Calculated properties

- Al2Mo3N6 (P63/mcm), (0001) surface: r2SCAN+rVV10 (remark: may be polar) surface formation energy 4.0 J m-2
- orthorhombic ZnMnS2 (Pna21, No. 33): hybrid DFT (HSE06) (remark: without scattering by spins) HSE06 lattice thermal conductivity in the a direction at 300 K from the phonon BTE 21.30 W/mK, κ_L along b at 300 K (BTE, HSE06) 21.67 W/mK, c-axis κ_l at T = 300 K obtained by solving the BTE at the HSE06 level 21.08 W/mK, average isotopically pure lattice thermal conductivity at 300 K (BTE, HSE06) 22.16 W/mK, largest eigenvalue of the κ_l tensor at 300 K (HSE06 + BTE) 21.67 W/mK
- hexagonal NaAlO2 (P63/mmc, No. 194): DFT (r2SCAN) bulk modulus B 149 GPa
- monoclinic HfW2O8 (C2/c, No. 15): r2SCANh (remark: without LO-TO splitting) highest optical phonon frequency at Γ 987 cm⁻¹